First-principles data

Q: What does rev-vdW-DF2 give for the reaction Ru(CH3)Cp(CO)2* → Ru(CH3)Cp(CO)* + CO* on Ru(0001) precovered with 6.3 CH3 per nm² (in-plane cell area 1.59 nm²) (remark: this method missed its lab check on clean surfaces' barriers; the layer rearranges into a higher form than its reference, and a lower one may exist; the search may have missed a lower arrangement of the layer; any barrier to entering the layer is left out)?
A: The E_TS − E(gas-phase reactant) is -0.91 eV.

Q: What does rev-vdW-DF2 give for the surface reaction CH3CH2OH* → CH3CHOH* + H* on the (110) face of molybdenum with 1.1 preadsorbed C6H5CH3 per nm² (in-plane cell area 1.75 nm²) (remark: this method missed its lab check on clean surfaces' barriers; any barrier to entering the layer is left out)?
A: The E_TS − E(gas-phase reactant) is -0.16 eV.

Task: estimate the optB88-vdW//rev-vdW-DF2 result for CH3CH2I* → C2H5* + I* on Cp-precovered Rh(111) (1.9 Cp/nm²) (in-plane cell area 1.57 nm²) (remark: the same calculation in rev-vdW-DF2 missed its lab check on clean surfaces' barriers; any barrier to entering the layer is left out).
Answer: E_TS − E(gas-phase reactant) -0.78 eV

Q: What does rev-vdW-DF2 give for CH3OH* → CH3O* + H* on Ir(211) precovered with 12.8 F/nm² (in-plane cell area 1.09 nm²) (remark: this method missed its lab check on clean surfaces' barriers; the barrier may be far too high, as the path may not begin at the reactant's lowest pose; any barrier to entering the layer is left out)?
A: The E_TS − E(gas-phase reactant) is 0.18 eV.